Simulation summary

According to r2SCAN meta-GGA, an excess hydrogen atom in a-Ta₄N (in one cell, at the highest saddle of the easiest endless path, with nearby atoms Ta 1.89, Ta 1.90, Ta 1.92 Å away) (remark: a learned potential made the glass) has a QTAIM charge on H of -0.62 e, an approximate partial atomic volume of hydrogen of 3.2 Å3 and a greatest distance moved by a host atom (one of the tantalum atoms) of 0.16 Å.
At the optB88-vdW//rev-vdW-DF2 level, the reaction Mo(PF₃)₅* → Mo(PF₃)₄* + PF₃* on Mo/Si-terminated tetragonal MoSi₂(110) (remark: this method puts whole depositions too far uphill) shows a ΔE of reaction with adsorbates at infinite separation of -1.95 eV.
At the LAK on r2SCAN geometries level, an O atom (bonded to 3 Ga; 2.75 Å from the defect) at interstitial H (charge -1; as H on metal; nearest metals Ga at 1.5 Å, Ga at 2.5 Å, Ga at 2.8 Å, Ga at 3.0 Å and Ga at 3.1 Å) in amorphous Ga-Zn oxide (Ga:Zn = 2:1) (remark: such values missed their lab check; a learned potential made the glass; usually not the lowest form at this charge) shows a ¹⁷O quadrupole coupling constant (C_Q) of 4.53 MHz.
At the r2SCAN+rVV10 level, the reaction O-Ge(OEt)3* + Te(SiMe3)2 → O-Ge(OEt)2(Te(SiMe3))* + SiMe3(OEt) (ligand swap with a co-reactant; following O-H* + Ge(OEt)4 → O-Ge(OEt)3* + EtOH; the grafted Ge is bonded to one O of the surface) on hydroxylated α-cristobalite SiO₂(101) (single silanols, 4.9 OH/nm²) (1.63 nm² cell) shows a saddle-point distance R(Ge···Te) of the bond formed in the reaction of 2.69 Å, a saddle-point distance R(Si···O) of the bond formed in the reaction of 2.11 Å, a saddle-point distance R(Te···Si) of the bond broken in the reaction of 2.77 Å and a saddle-point distance R(Ge···O) of the bond broken in the reaction of 1.97 Å.
According to r2SCAN+rVV10, the reaction Hf-O + NH3 → Hf-NH2 + H-O of one molecule with one Hf-O bond in Hf₂Si₂O₅N₂ (amorphous) (at one 2.03 Å bond picked as typical, with the attacked Hf bonded to 5 O and 1 N, and the leaving O to 1 Si and 2 Hf at angles of 84° and 131° to the bond) (remark: barely checked against measurements; a learned potential made the glass; other bonds change too; probably about 0.2 eV too low, to judge by coupled cluster on molecules; the search is unsure in glasses with a metal; includes the molecule's move from another atom, where it may react more easily; the attacked bond doesn't fully break) has an E_act with respect to the molecule's most favorable state next to the bond of 1.70 eV.
At the HSE06 on r2SCAN+rVV10 geometries level, polar o-HfO₂ with 6.25% of the cations replaced by Gd and 1.56% of the O sites left vacant as compensation ((001) film at -3% biaxial strain, one quasi-random Hf30Gd2O63 cell, uniform polarization reversal with the polar and spacer layers swapping roles) (remark: 4f levels left out) shows a computed VBM–CBM gap (at the transition state) of 5.25 eV.
According to r2SCAN molecular dynamics, the recoil ejection of Zn from the surface of unterminated wurtzite-phase ZnO(10-10) (kick along the outward normal to the Zn atom, which has 4 Zn-O bonds to the surface and lies 0.84 Å below the highest atom, 1.34 nm² cell at 0 K) (remark: not checked against measurements; it passes close to another atom; a weaker kick sends it skimming sideways, and might free it in the end) has a threshold recoil energy of 14.0 eV and a recoil threshold in units of the frozen-atom removal energy of 1.80.
At the rev-vdW-DF2//r2SCAN+rVV10 level, the etch step *Ga + *SbH2 + HBr(g) → *Ga-Br + SbH3(g) (HBr turning SbH2 into SbH3; once the site has reacted with 2 HBr) on uncovered GaSb (110) crystal face (1.58 nm² cell) (remark: not checked against measurements; a higher saddle may lie on the way; the barrier may be largely the molecule's release from another site; the saddle covers only a later part of the step) shows a ΔE‡ relative to the adsorbed reactants of 0.55 eV and an E_TS (relative to separated reactants) of 0.05 eV.
According to HISS, C on O's site next to La on Hf's site in monoclinic HfO2 (space group P21/c) (on the O site with 3 Hf neighbours at a mean 2.08 Å, net spin 0 μB at charge +3 and 1 μB at charge +2) (remark: it has rearranged away from the named sites; such values missed their lab check) has a PL band width W(0 K) for electron capture by the +3 state of 0.56 eV.
At the rev-vdW-DF2 with HSE06 band edges level, chromium in an interstitial position in cubic calcium difluoride (with the pure elements as reservoirs) (remark: a lower state may be missing; an unsure finite-size correction; not checked against measurements) shows a formation energy with the Fermi level at midgap of 2.97 eV and an equilibrium charge state for a mid-gap Fermi level of 2 e.
At the RPBE on rescaled r2SCAN geometries level, P trapped at a vacancy in Ta (space group Im-3m) (P next to 14 Ta, including the vacancy's formation, P taken from PH3 with release of H2) (remark: not checked against measurements) shows a solution energy without ZPE correction of -0.20 eV and an E_sol incl. r2SCAN ZPE of -0.40 eV.
At the DD-PBE0 on HSE06 geometries level, As on Si's site next to vanadium (V, which isn't a vacancy) on Si's site in 4H-SiC (space group P63mc) (4H polytype, charge +1, spin 1/2, on the hexagonal site of Si and the quasi-cubic site of Si, about Cs symmetry, nucleus: C with 3 Si at 1.87 Å and 1 V at 1.97 Å, 1.97 Å from the atom with the most spin) shows a ¹³C Fermi contact term a of -15.4 MHz, an anisotropic ¹³C HFC A_aniso (A∥ = A_iso + 2A_aniso) of 1.57 MHz and a spin density integrated over the atom's Voronoi cell of -0.003 electrons.
According to DFT (PBEsol), Mn at the coincidence interface of Rh(111) with TiN(001) (one solute atom per 1.00 nm², matched at 16:11 surface cells, rotated by 4.3°, TiN strained by 2.4% and -0.8%) (remark: the same calculation in r2SCAN missed its lab check; an idealized interface, with no sites tried inside the TiN) has a Rice-Wang strengthening energy per solute atom (positive = strengthening, negative = embrittling), solute remaining on the TiN surface of 3.25 eV.
At the LAK on r2SCAN geometries level, an O atom (bonded to 3 Ga; 2.96 Å from the defect) at an O vacancy with one H 2.9 Å away (charge -1; as H on metal; the missing O was bonded to 3 Ga; the metals nearest to the vacant site are Ga at 1.6 Å, Ga at 1.6 Å, Ga at 2.1 Å, Ga at 3.4 Å and Ga at 3.4 Å) in a-Ga-Zn-O (cation ratio Ga:Zn = 5:1) (remark: such values missed their lab check; a learned potential made the glass; metals trap two of the electrons) shows a ¹⁷O quadrupole coupling constant (C_Q) of 5.31 MHz.
According to ωB97M-V//ωB97X-D3(BJ), the intermediate complex on the reactant side of the transition state for the gas-phase insertion SiCl(CH₃)₃ + SiHCl → CH₃Si(CH₃)₂SiHCl₂ (singlet) (remark: not checked against measurements) has a relative enthalpy at 298 K (vs. separated reactants) of -33.7 kJ mol⁻¹.
According to ωB97X-D3(BJ), gaseous RuCl2I2 (remark: a ground state's spin is unsure) has a magnitude of the dipole moment of 0.95 D.
According to r2SCAN meta-GGA, a Zn atom (bonded to 4 O; 3.47 Å from the defect) at interstitial H (charge +1; as a hydroxyl; nearest metals Ga at 2.4 Å, Zn at 2.4 Å, Zn at 2.7 Å, In at 3.0 Å and In at 3.2 Å) in amorphous In-Ga-Zn-O (In:Ga:Zn = 3:1:1) (remark: such values missed their lab check; a learned potential made the glass) has a QCC C_Q for Zn-67 of 14.1 MHz and an electric-field-gradient (EFG) asymmetry η of 0.55.
According to rev-vdW-DF2 on r2SCAN+rVV10 geometries, one triplet O2 molecule in a-SiOCN (11 at.% H, Si₄₀O₄₀N₁₈C₁₀H₁₄ supercell) (at one cell's bottleneck, in a ring of 12 Si, 5 C, 4 N and 3 O atoms, centred 1.34 Å from the nearest atom of the undisturbed glass, closest contact O to H 2.14 Å) (remark: not checked against measurements; the glass is a bond-switching model; the search can miss sites where the gas takes an electron or reacts; the barrier is only a lower bound for its path) has a bottleneck energy of the easiest permeation path through the glass, relative to the permeant in vacuum of 0.57 eV and a diffusion barrier (highest point on the lowest-barrier path through the glass, relative to the lowest-energy site) of 0.87 eV.
At the r2SCAN meta-GGA level, vacancy-mediated iridium diffusion in cubic zirconium(III) nitride (space group Fm-3m) (on N's site, paired with a vacancy of N) (remark: not checked against measurements; activation energies built on it missed their lab check) shows a 3D migration barrier of 3.37 eV and a highest saddle-point energy for solute jumps, relative to the most stable solute–vacancy pair of 2.63 eV.
At the rev-vdW-DF2 on r2SCAN+rVV10 geometries level, one Kr atom in La₂Si₂O₇ (amorphous) (at one cell's bottleneck, centred 1.67 Å from the nearest atom of the undisturbed glass, closest contact Kr to O 2.85 Å) (remark: not checked against measurements; a learned potential made the glass; bonds of the glass change; a lower path may be missing; the top is approximate, as no saddle converged) shows a bottleneck energy of the easiest permeation path through the glass, relative to the permeant in vacuum of 3.16 eV and a diffusion barrier (highest point on the lowest-barrier path through the glass, relative to the lowest-energy site) of 1.92 eV.
According to r2SCAN+rVV10, halite-structured Al₀.₆₇Sc₀.₃₃N with a cation-site Hf occupancy of 4.17% and an anion-site C occupancy of 4.17% (stress-free, one quasi-random Al30Sc16Hf2C2N46 cell) (remark: this method missed its lab check) has a total energy relative to the wurtzite structure of 100.6 meV per formula unit.
At the rev-vdW-DF2 level, the reaction Cu(Me-amd)* → Cu(CH3NC(CH3)NCH2)* + H* on Al-terminated θ-CuAl2(001) precovered with 2.2 Me-amd per nm² (1.83 nm² cell, Me-amd: N,N'-dimethylacetamidinate) (remark: this method missed its lab check on clean surfaces' barriers; the layer has a lower arrangement that the search missed; the surface itself rearranges; the layer rearranges into a higher form than its reference, and a lower one may exist; any barrier to entering the layer is left out) shows an E_TS − E(gas-phase reactant) of -2.26 eV.
At the r2SCAN meta-GGA level, a free-standing 0.71 nm thick (111) film of Ag (space group Fm-3m) (3 atomic layers, with 6.9 F atoms/nm² adsorbed in an ordered layer on the top face, 300 K, current along [1-21]) (remark: not checked against measurements) shows a ballistic conductance normalised to width of 6.40 G₀/nm, a conductance per unit cross-section in the ballistic limit of 0.698 ×10¹⁵ S/m², a ballistic G/A as a fraction of the bulk value of 0.804, a σ/σ_bulk (same constant τ) of 0.643 and a ballistic conductance ratio G/G_clean (same crystallographic direction) of 0.766.
According to HSE06 hybrid DFT, a defect pair of silicon incorporated on the germanium sublattice and arsenic incorporated on the germanium sublattice in rutile germanium oxide (space group P4₂/mnm) (in its lowest form at each charge) (remark: not checked against measurements) has a defect relaxation volume in charge state -1 at E_F = E_VBM of 5.8 Å3, a defect relaxation volume in charge state -1 at E_F = E_CBM of -2.6 Å3, a biaxial strain coefficient of the formation energy ((001) plane, tensile strain positive) in charge state -1, Fermi energy at the valence-band maximum of -80 meV/% and a strain coefficient of the formation energy for uniaxial stress along [100], tension positive, charge state q = -1, E_F = VBM of -22 meV/%.